DFT results

PET-OMat-S (machine-learned potential) predicts that palladium tin selenide (PdSnSe₂) (space group No. 166) has a shear modulus (Hill average) of 25.02 GPa, a Young's modulus (Hill average) of 66.56 GPa, an elastic constant C11 of 101.3 GPa, an elastic constant C12 of 53.91 GPa, an elastic constant C13 of 51.95 GPa and an elastic constant C33 of 76.44 GPa.

PBEsol+DMFT predicts that oxygen-site carbon (site 8 of 9) in titanium oxide (Ti₅O₉) (space group No. 2) (1 in every 18 substituted) has a largest lasting moment of a d shell in the paramagnet of 0.027 μB and a largest instantaneous moment of a d shell of 1.134 μB.

r2SCAN meta-GGA gives hafnium niobium nickel silicide (HfNbNiSi₂) (space group No. 12) a shortest distance between two atoms of 2.230 Å.

r²SCAN+SOC gives zirconium niobium carbide (ZrNb₃C₃) (space group No. 160) (remark: doubtful: it includes the strain energy of another functional's geometry) a formation energy of -0.66 eV/atom.

r2SCAN meta-GGA predicts that strontium-site barium in Sr-Pd-Au compound SrPd₃Au₂ (space group No. 191) (1 in every 6 substituted) has a density of states within about 0.4 eV of the Fermi level of 0.536 states/eV per atom.

optB86b-vdW predicts that the Mg-Ru-Ni-Al compound MgRuNiAl (space group No. 216) has a computed band gap of 0.00 eV.

DFT (PBEsol) gives a neutral missing iodine atom (3-fold site) in rubidium beryllium iodide (RbBeI₃) (space group No. 12) (calculated in a cell of 30 atoms) a net spin moment of the cell of 1 μB and a largest spin moment on one atom of 0.206 μB.

WC gives a neutral Sr-on-Pb antisite in Sr3PbTe4 (space group P4/mmm) (32-atom cell, from the pure elements) (remark: doubtful: it includes the strain energy of another functional's geometry) a formation energy of -2.93 eV.

HSE06+D3 gives a two-dimensional crystal of ScSiTe₃ (space group No. 162) (thickness of 2 layers) an electron affinity of 4.54 eV.

r2SCAN meta-GGA predicts that the (100) surface of barium aluminum sulfide (BaAl₂S₄) (space group No. 125) (7.7 Å slab) has an electron affinity of 2.58 eV.

DFT (PBEsol) predicts that chromium cobalt gallium oxide (Cr₂CoGaO₆) (space group No. 146) has a bulk modulus of 240 GPa.

WC predicts that the Cr-Ru compound CrRu₈ (space group No. 139) has a density of states within about 0.4 eV of the Fermi level of 1.151 states/eV per atom.

MACE-MPA-0 (machine-learned potential) gives a neutral Gd vacancy (site 2 of 4) in Sr3Gd4O9 (space group R3) (32-atom cell, from the pure elements) a formation energy of 10.21 eV.

WC gives the (001) surface of sodium tin selenide (Na₄SnSe₄) (space group No. 114) (14.5 Å slab) an ionization energy of 5.67 eV.

HSE06 hybrid DFT gives the (001) surface of CdHfF6 (space group Fm-3m) (4.2 Å film) a computed band gap of 6.35 eV.

optPBE-vdW gives the (110) surface of Mn-Au-Ga compound MnAu₂Ga (space group No. 225) (4.5 Å slab) a net magnetic moment of 1.10 μB/atom.